We ran PBEsol on planar-constrained hexagonal h-AlN with 8.33% of the cations replaced by Sr and 8.33% by Ti (stress-free, one quasi-random Al40Sr4Ti4N48 cell) (remark: not checked against measurements) and found that its energy referenced to the wurtzite polymorph is 215.2 meV per formula unit. We ran r²SCAN on rocksalt-structured ZnO with substitutional Ce (2.08% of cation sites) and charge-compensating cation vacancies (2.08% of cation sites) (stress-free, one quasi-random Zn46CeO48 cell) (remark: the same calculation in r2SCAN+rVV10 missed its lab check) and found that its energy referenced to the wurtzite polymorph is 179.3 meV per formula unit. We ran HSE06 on r2SCAN+rVV10 geometries on Li/Ta co-doped zinc-blende AlN (16.7% Li and 16.7% Ta, as fractions of cation sites) (stress-free, one quasi-random Al32Li8Ta8N48 cell) (remark: not checked against measurements) and found that its energy referenced to the wurtzite polymorph is 51.9 meV per formula unit. We ran r2SCAN+rVV10 on NaCl-type ZnO with 8.33% Na and 8.33% Sc substitution on the cation sublattice (stress-free, one quasi-random Zn40Na4Sc4O48 cell) (remark: this method missed its lab check) and found that its energy referenced to the wurtzite polymorph is 22.1 meV per formula unit.